At the ωB97M-V/C-PCM//B3LYP-D4 level, the aqueous-phase reaction in which HO2⁻ oxidizes the Ge-Ge bond of the germanium model cluster GeH2(OH)-GeH3 (oxidation in a single elementary step, 1 molar etchant, 3 more waters included explicitly) (remark: this method missed its lab check; the change with temperature is unreliable; ωB97M-V's barriers for Ge and SiGe are far above those from measured etch rates) shows a log10 of the Eyring rate per bond in s⁻¹ (80 °C, 1 mol/L of etchant) of 1.3.

According to r²SCAN-D4/SMD//B3LYP-D4, the HF-assisted hydrolysis of the Si–Cl bond in SiCl2(OH)-Cl in aqueous solution (microsolvated by 3 extra waters, 1 mol/L etchant, associative route) (remark: this method missed its lab check; the change with temperature is unreliable) has a log10 of the Eyring rate per bond in s⁻¹ (80 °C, 1 mol/L of etchant) of 4.6.

At the PBE0-D3(BJ)/SMD//B3LYP-D4 level, the oxidation of the Si-Si bond in the silicon cluster model Si(SiH3)2F-SiH3 by H2O2 in aqueous solution (stepwise oxidation mechanism, 3 additional explicit waters, etchant concentration 1 mol/L) (remark: this method missed its lab check; the change with temperature is unreliable) shows a log10 of the Eyring rate per bond in s⁻¹ (80 °C, 1 mol/L of etchant) of 1.7.

At the DLPNO-CCSD(T)/CBS//B3LYP-D4 plus ωB97M-V/SMD solvation level, the aqueous-phase Si–O bond-breaking reaction between NH3 and Si(OH)3-OH (microsolvated by 3 extra waters, 1 mol/L etchant, associative route) (remark: this method missed its lab check; the change with temperature is unreliable) shows a log10 of the Eyring rate per bond in s⁻¹ (80 °C, 1 mol/L of etchant) of -6.6.

According to ωB97M-V/C-PCM//B3LYP-D4, the aqueous cleavage of the Ga-O bond of [Ga(OH)3-OSi(OH)3]⁻ (a cluster model of a silicate of Ga) by HF with H3O⁺ (microsolvated by 3 additional H2O, c(preassociated etchant) = 1 mol/L, entering ligand first adds to the metal center) (remark: this method missed its lab check; the change with temperature is unreliable; the metal has fewer neighbors than in many solids, so may react far more easily than its film; the metal may hold too few waters; ωB97M-V's barriers on metals are below measured ones; forms with a further bridge, which can be much lower, were left out) has a log10 of the Eyring rate per bond in s⁻¹ (80 °C, 1 mol/L of preassociated etchant) of 8.1.

At the DLPNO-CCSD(T)/CBS//B3LYP-D4 plus ωB97M-V/SMD solvation level, the aqueous cleavage of the Si-N bond of Si(OH)3-NH2 (a cluster model of silicon nitride) by water (1 further explicit water, in pure water, associative path) (remark: this method missed its lab check; the change with temperature is unreliable; ωB97M-V's Si-N barriers are far below those from measured etch rates) shows a log10 of the Eyring rate per bond in s⁻¹ (80 °C, in pure water) of 0.2 and a log10 of the Eyring rate per bond in s⁻¹ (160 °C, in pure water) of 1.0.

According to PBE0-D3(BJ)/SMD//B3LYP-D4, the aqueous cleavage of the Si-O bond of Si(OH)2(O⁻)-OSiH3 (a cluster model of SiO2 in an alkali) by HF (3 further explicit waters, etchant at 1 mol/L, associative path) (remark: this method missed its lab check; the change with temperature is unreliable) has a log10 of the Eyring rate per bond in s⁻¹ (80 °C, 1 mol/L of etchant) of 5.5.

According to r²SCAN-D4/SMD//B3LYP-D4, the aqueous cleavage of the Al-O bond of [Al(OH)3-OSi(OH)3]⁻ (a cluster model of a silicate of Al) by H2O2 (keeping its O-O bond) (3 further explicit waters, etchant at 1 mol/L, a path on which the metal first binds the new group) (remark: this method missed its lab check; the change with temperature is unreliable; the metal has fewer neighbors than in many solids, so may react far more easily than its film; the metal may hold too few waters; ωB97M-V's barriers on metals are below measured ones; forms with a further bridge, which can be much lower, were left out) has a log10 of the Eyring rate per bond in s⁻¹ (80 °C, 1 mol/L of etchant) of 4.0.

According to ωB97M-V/C-PCM//B3LYP-D4, the Si–O bond-breaking reaction of Si(SiH3)3-OH (a cluster representing silicon) with HF in water (microsolvated by 3 extra waters, 1 mol/L etchant, associative route) (remark: this method missed its lab check; the change with temperature is unreliable) has a log10 of the Eyring rate per bond in s⁻¹ (80 °C, 1 mol/L of etchant) of -0.5.

According to r²SCAN-D4/SMD//B3LYP-D4, the aqueous cleavage of the Si-N bond of Si(NH2)3-NH2 (a cluster model of silicon nitride) by water (helped by H2PO4⁻) (3 further explicit waters, etchant at 1 mol/L, associative path) (remark: this method missed its lab check; the change with temperature is unreliable; ωB97M-V's Si-N barriers are far below those from measured etch rates) has a log10 of the Eyring rate per bond in s⁻¹ (80 °C, 1 mol/L of etchant) of 1.6 and a log10 of the Eyring rate per bond in s⁻¹ (160 °C, 1 mol/L of etchant) of 3.7.

According to DLPNO-CCSD(T)/CBS//B3LYP-D4 plus ωB97M-V/SMD solvation, the breaking of the Si-O bond in a cluster model of SiO2, Si(OH)3-OSiH3, on reaction with HCl in the aqueous phase (3 additional explicit water molecules, 1 M preassociated etchant, associative pathway) (remark: this method missed its lab check; the change with temperature is unreliable) has a log10 of the Eyring rate per bond in s⁻¹ (80 °C, 1 mol/L of preassociated etchant) of -1.4.

At the DLPNO-CCSD(T)/CBS//B3LYP-D4 plus ωB97M-V/SMD solvation level, the aqueous cleavage of the Si-F bond of Si(OH)3-F by water (helped by F⁻) (microsolvated by 3 extra waters, 1 mol/L etchant, associative route) (remark: this method missed its lab check; the change with temperature is unreliable) shows a log10 of the Eyring rate per bond in s⁻¹ (80 °C, 1 mol/L of etchant) of 1.2.

At the ωB97M-V/C-PCM//B3LYP-D4 level, Si-C bond breaking in the Si(OH)3-C(SiH3)3 model cluster for SiC or SiCO (etch species: OH⁻, solvent: water) (microsolvated by 3 extra waters, 1 mol/L etchant, associative route) (remark: this method missed its lab check; the change with temperature is unreliable) shows a log10 of the Eyring rate per bond in s⁻¹ (80 °C, 1 mol/L of etchant) of 3.6.

At the LC-ωPBE-D3(BJ)/SMD//B3LYP-D4 level, neutral hydrolysis of the Si–C bond of the SiC or SiCO model cluster Si(OH)3-CH2SiH3 in water (+3 explicit H2O, pure H2O, associative) (remark: this method missed its lab check; the change with temperature is unreliable) shows a log10 of the Eyring rate per bond in s⁻¹ (80 °C, in pure water) of -17.2 and a log10 of the Eyring rate per bond in s⁻¹ (160 °C, in pure water) of -13.4.

According to r²SCAN-D4/SMD//B3LYP-D4, the aqueous cleavage of the Ge-O bond of Ge(OH)2F-OSiH3 (a cluster model of SiGe's oxide) by H2O2 (keeping its O-O bond) (microsolvated by 3 extra waters, 1 mol/L etchant, associative route) (remark: this method missed its lab check; the change with temperature is unreliable) has a log10 of the Eyring rate per bond in s⁻¹ (80 °C, 1 mol/L of etchant) of 5.1.

At the LC-ωPBE-D3(BJ)/SMD//B3LYP-D4 level, Si–N bond cleavage in Si(CH3)(NH2)2-NHSiH3 (a cluster model of SiCN) by HF2⁻ in aqueous solution (microsolvated by 3 extra waters, 1 mol/L etchant, associative route) (remark: this method missed its lab check; the change with temperature is unreliable; probably overstates the barrier, as another protonated group would leave first; ωB97M-V's Si-N barriers are far below those from measured etch rates) shows a log10 of the Eyring rate per bond in s⁻¹ (80 °C, 1 mol/L of etchant) of 1.8.

According to LC-ωPBE-D3(BJ)/SMD//B3LYP-D4, the breaking of the Ge-O bond in a cluster model of GeO2, Ge(OH)2F-OGe(OH)3, on reaction with HCl in the aqueous phase (3 additional explicit water molecules, 1 M preassociated etchant, associative pathway) (remark: this method missed its lab check; the change with temperature is unreliable) has a log10 of the Eyring rate per bond in s⁻¹ (80 °C, 1 mol/L of preassociated etchant) of 6.4.

At the ωB97M-V/C-PCM//B3LYP-D4 level, the aqueous cleavage of the Si-H bond of Si(SiH3)2(OH)-H (a cluster model of silicon) by water (3 further explicit waters, in pure water, associative path) (remark: this method missed its lab check; the change with temperature is unreliable) shows a log10 of the Eyring rate per bond in s⁻¹ (80 °C, in pure water) of -4.6 and a log10 of the Eyring rate per bond in s⁻¹ (160 °C, in pure water) of -2.9.

At the LC-ωPBE-D3(BJ)/SMD//B3LYP-D4 level, cleavage of the Si–O bond in Si(CH3)3-OSiH3, a molecular model of low-k organosilicate glass, by the H2PO4⁻ ion in water (3 additional explicit water molecules, 1 M etchant, direct pathway without adduct formation) (remark: this method missed its lab check; the change with temperature is unreliable) shows a log10 of the Eyring rate per bond in s⁻¹ (80 °C, 1 mol/L of etchant) of -6.4 and a log10 of the Eyring rate per bond in s⁻¹ (160 °C, 1 mol/L of etchant) of -4.6.

At the r²SCAN-D4/SMD//B3LYP-D4 level, acid hydrolysis of the B–N bond in the SiBN cluster model B(OH)2-NHSiH3 by aqueous H3O⁺ (microsolvated by 3 extra waters, 1 mol/L etchant, associative route) (remark: this method missed its lab check; the change with temperature is unreliable) shows a log10 of the Eyring rate per bond in s⁻¹ (80 °C, 1 mol/L of etchant) of 3.8 and a log10 of the Eyring rate per bond in s⁻¹ (160 °C, 1 mol/L of etchant) of 3.8.

At the ωB97M-V/C-PCM//B3LYP-D4 level, the aqueous oxidation of the Si-H bond of SiH2F-H by peracetic acid (3 further explicit waters, etchant at 1 mol/L, multistep oxidation) (remark: this method missed its lab check; the change with temperature is unreliable) shows a log10 of the Eyring rate per bond in s⁻¹ (80 °C, 1 mol/L of etchant) of -2.9.

According to PBE0-D3(BJ)/SMD//B3LYP-D4, cleavage of the Si–C bond in Si(OH)3-CH3, a molecular model of low-k organosilicate glass, by the NH2O⁻ ion in water (microsolvated by 3 extra waters, 1 mol/L etchant, associative route) (remark: this method missed its lab check; the change with temperature is unreliable; B3LYP-D4 and ωB97M-V disagree, so the saddle may be misplaced) has a log10 of the Eyring rate per bond in s⁻¹ (80 °C, 1 mol/L of etchant) of -8.3.

At the LC-ωPBE-D3(BJ)/SMD//B3LYP-D4 level, Si(OSiH3)2Cl–OSiH3 + H2O (aqueous Si–O cleavage assisted by H3PO4, SiO2 cluster model) (microsolvated by 3 extra waters, 1 mol/L etchant, associative route) (remark: this method missed its lab check; the change with temperature is unreliable) shows a log10 of the Eyring rate per bond in s⁻¹ (80 °C, 1 mol/L of etchant) of -0.4 and a log10 of the Eyring rate per bond in s⁻¹ (160 °C, 1 mol/L of etchant) of -0.2.

At the PBE0-D3(BJ)/SMD//B3LYP-D4 level, the breaking of the Ge-O bond in a cluster model of SiGe, GeH2(SiH3)-OH, on reaction with HF in the aqueous phase (microsolvated by 3 extra waters, 1 mol/L etchant, associative route) (remark: this method missed its lab check; the change with temperature is unreliable) shows a log10 of the Eyring rate per bond in s⁻¹ (80 °C, 1 mol/L of etchant) of 2.3.

At the LC-ωPBE-D3(BJ)/SMD//B3LYP-D4 level, Zn-O bond cleavage in Zn(OH)(H2O)2-OZn(OH)(H2O)2 (a cluster model for In, Ga, Zn or Sn oxides such as IGZO or ITO) by aqueous HBr (microsolvated by 3 additional H2O, c(preassociated etchant) = 1 mol/L, entering ligand first adds to the metal center) (remark: this method missed its lab check; the change with temperature is unreliable; the metal has fewer neighbors than in many solids, so may react far more easily than its film; the metal may hold too few waters; ωB97M-V's barriers on metals are below measured ones; forms with a further bridge, which can be much lower, were left out) shows a log10 of the Eyring rate per bond in s⁻¹ (80 °C, 1 mol/L of preassociated etchant) of 6.9.

According to LC-ωPBE-D3(BJ)/SMD//B3LYP-D4, the breaking of the Ge-O bond in a cluster model of GeO2, GeCl2(OH)-OGeH3, on reaction with HCl in the aqueous phase (3 additional explicit water molecules, 1 M preassociated etchant, associative pathway) (remark: this method missed its lab check; the change with temperature is unreliable) has a log10 of the Eyring rate per bond in s⁻¹ (80 °C, 1 mol/L of preassociated etchant) of 5.0.

At the LC-ωPBE-D3(BJ)/SMD//B3LYP-D4 level, the aqueous W–O cleavage reaction between NH2OH (reacting at its O site) and WO2(OH)-OWO2OH (a molecular model of WO3) (3 extra explicit H2O, [etchant] = 1 M, incoming ligand coordinates to the metal first) (remark: this method missed its lab check; the change with temperature is unreliable; rough, as its top isn't a saddle; B3LYP-D4 and ωB97M-V disagree, so the saddle may be misplaced; the metal has fewer neighbors than in many solids, so may react far more easily than its film; the metal may hold too few waters; ωB97M-V's barriers on metals are below measured ones; forms with a further bridge, which can be much lower, were left out) shows a log10 of the Eyring rate per bond in s⁻¹ (80 °C, 1 mol/L of etchant) of 2.8.

According to PBE0-D3(BJ)/SMD//B3LYP-D4, HF attack in aqueous solution that breaks the Si–Si bond of SiHF-Si on a (100)-type edge of a ten-atom silicon cage passivated with hydrogen (microsolvated by 3 extra waters, 1 mol/L etchant, associative route) (remark: this method missed its lab check; the change with temperature is unreliable; B3LYP-D4 and ωB97M-V disagree, so the saddle may be misplaced) has a log10 of the Eyring rate per bond in s⁻¹ (80 °C, 1 mol/L of etchant) of 0.1.

At the ωB97M-V/C-PCM//B3LYP-D4 level, HF2⁻-induced Ge–Ge cleavage of GeH2(GeH3)-GeH3 in water (cluster model for Ge) (3 additional explicit water molecules, 1 M etchant, direct pathway without adduct formation) (remark: this method missed its lab check; the change with temperature is unreliable; a lower path may exist; ωB97M-V's barriers for Ge and SiGe are far above those from measured etch rates) shows a log10 of the Eyring rate per bond in s⁻¹ (80 °C, 1 mol/L of etchant) of -11.4.

According to PBE0-D3(BJ)/SMD//B3LYP-D4, the breaking of the In-Sb bond in a cluster model of InSb, InCl2(H2O)-SbH2, on reaction with H3PO4 in the aqueous phase (3 extra explicit H2O, [etchant] = 1 M, incoming ligand coordinates to the metal first) (remark: this method missed its lab check; the change with temperature is unreliable; the metal has fewer neighbors than in many solids, so may react far more easily than its film; the metal may hold too few waters; ωB97M-V's barriers on metals are below measured ones) has a log10 of the Eyring rate per bond in s⁻¹ (80 °C, 1 mol/L of etchant) of -2.1 and a log10 of the Eyring rate per bond in s⁻¹ (160 °C, 1 mol/L of etchant) of -0.7.

At the PBE0-D3(BJ)/SMD//B3LYP-D4 level, the aqueous cleavage of the B-N bond of B(OH)2-NHBH2 (a cluster model of boron nitride) by HF2⁻ (microsolvated by 3 extra waters, 1 mol/L etchant, associative route) (remark: this method missed its lab check; the change with temperature is unreliable) shows a log10 of the Eyring rate per bond in s⁻¹ (80 °C, 1 mol/L of etchant) of 1.6.

At the ωB97M-V/C-PCM//B3LYP-D4 level, the aqueous cleavage of the Si-O bond of SiF3-OSi(OH)3 (a cluster model of SiO2) by two HF (3 further explicit waters, etchant at 1 mol/L, its parts already together, associative path) (remark: this method missed its lab check; the change with temperature is unreliable) shows a log10 of the Eyring rate per bond in s⁻¹ (80 °C, 1 mol/L of preassociated etchant) of 3.2.